hybrid DFT (HSE06) run on orthorhombic ordered Ga0.8Al0.2As0.4Sb0.6 [Imm2] finished: calculated direct band gap = 0.843 eV
AM05 run on tetragonal Ba4GeBr10 [I4/m] finished: atomic volume = 34.8 Å³ per atom
DFT (r2SCAN) run on Sn2NiF6 [P-3], spins ferromagnetic finished: net spin moment = 0.22 Bohr magnetons per atom
PBEsol+DMFT run on tetragonal Ba2RuPbS6 (barium ruthenium lead sulfide) [P4/mmm], under an applied pressure of 4 GPa finished: long-time d-shell moment in the paramagnet (maximum over sites) = 1.666 Bohr magnetons, highest instantaneous on-site magnetic moment of the d electrons = 2.131 Bohr magnetons
DFT (PBEsol) run on tetragonal intermetallic VIr3 [I4/mmm] finished: elastic modulus C13 = 232.8 GPa, elastic modulus C33 = 586.2 GPa, elastic modulus C44 = 263.3 GPa, Poisson's ratio νH in the Hill approximation = 0.247, polycrystalline longitudinal sound velocity = 5.775 km s⁻¹, transverse wave speed cT in a polycrystalline solid = 3.349 km s⁻¹
DFT (r2SCAN) run on CdGeTeO6 [P312] finished: atomic volume = 12.0 Å³ per atom
r2SCAN+D3(BJ) run on trigonal Mo3TiSe7Te [P3m1] finished: density = 6.570 g/cm^3, average distance from each atom to its closest neighbor = 2.551 angstrom, unit-cell edge length a = 3.373 angstrom, cell length c = 26.06 angstrom, average distance from the Ti site to its 6 nearest neighbors = 2.537 angstrom
DFT (r2SCAN) run on rhombohedral SrBi2NbO6 (strontium bismuth niobium oxide) [R3] finished: atomic volume = 15.3 Å³ per atom
PET-OMat-S (machine-learned potential) run on Al5PtCo2 [I4/mmm] finished: elastic modulus C44 = 59.11 GPa, Poisson's ratio νH in the Hill approximation = 0.311, polycrystalline longitudinal sound velocity = 5.737 km s⁻¹, transverse wave speed cT in a polycrystalline solid = 3.002 km s⁻¹, Debye temperature from elastic wave velocities = 420.5 K
DFT (PBEsol) run on triclinic intermetallic Ag5Sn2 [P-1], (010) biaxial strain, ε = -1.6% finished: density of states within about 0.2 eV of the Fermi energy = 0.311 states/eV per atom, ΔE vs. the undeformed cell = 2.176 meV/atom, avg. in-plane stress (+ = tension) = -1.086 GPa
DFT (r2SCAN) run on trigonal Ge5SnS5Se [P3m1], under an applied pressure of 3 GPa finished: atomic volume = 20.5 Å³ per atom
MS2 run on rhombohedral Pb7Se3Te4 [R3m] (remark: doubtful: it includes the strain energy of another functional's geometry) finished: formation energy = -0.43 eV/atom
HSE12s run on hexagonal intermetallic YAgAl [P-62m] finished: density of states within about 0.2 eV of the Fermi energy = 0.519 states/eV per atom, total-energy difference E − E_Imm2 = 36.89 meV/atom
DFT (r2SCAN) run on trigonal Ba3Mg2Cu2As4 (barium magnesium copper arsenide) [P-3m1], ε_[11-20] = -1%, uniaxial finished: ΔE vs. the undeformed cell = 0.806 meV/atom, applied uniaxial stress (σ > 0 for tension) = -0.939 GPa
LDA+U+SOC run on hexagonal CmCl3 [P63/m], shear strain of +2.4% between the [11-20] and [1-100] directions finished: highest spin magnetic moment among all atomic sites = 6.421 Bohr magnetons, magnitude of the largest atomic orbital magnetic moment = 0.110 Bohr magnetons
DFT (r2SCAN) run on trigonal Ca3TiAl2O9 (calcium titanium aluminum oxide) [P-3m1] finished: atomic volume = 10.7 Å³ per atom
SevenNet-l3i5+D3(BJ) (machine-learned potential) run on rhombohedral InSnTe (indium tin telluride) [R-3m] finished: elastic modulus C44 = 6.03 GPa, Poisson's ratio νH in the Hill approximation = 0.337
hybrid DFT (HSE06) run on Sc5NiAg4 [P4/mmm] finished: bulk modulus B0 = 89 GPa
PBEsol+U run on Cs3MnO4 [I-42m] (remark: doubtful) finished: orientationally averaged effective hole mass (harmonic average) = 2.984 m₀
MACE-MPA-0 (machine-learned potential) run on W2MoS6, sheet finished: formation energy = -0.86 eV/atom
rVV10 run on monoclinic C3H5ClN2S [P21/c] finished: GH = 3.71 GPa, Hill-averaged Young's modulus = 10.34 GPa, Poisson's ratio νH in the Hill approximation = 0.393
mBEEF run on SrZrSb2 [R-3m] finished: atomic volume = 30.2 Å³ per atom
DFT (PBEsol) run on Co6Ag2FeNi [Amm2] finished: density of states within about 0.2 eV of the Fermi energy = 0.897 states/eV per atom, spin polarisation of the electronic states near the Fermi level = -64.21 %, highest spin magnetic moment among all atomic sites = 2.728 Bohr magnetons
PET-OMat-S (machine-learned potential) run on rhombohedral Fe6GaSi (iron gallium silicide) [R-3m] finished: elastic modulus C44 = 57.08 GPa, Poisson's ratio νH in the Hill approximation = 0.326, polycrystalline longitudinal sound velocity = 5.625 km s⁻¹, transverse wave speed cT in a polycrystalline solid = 2.856 km s⁻¹, Debye temperature from elastic wave velocities = 423.9 K